r2SCAN run on LiGdO2 (Pnma), interstitial H finished: V(host + one H atom) − V(host) = 3.7 Å^3, H-induced change in net cell magnetic moment (one atom added) = 1 μ_B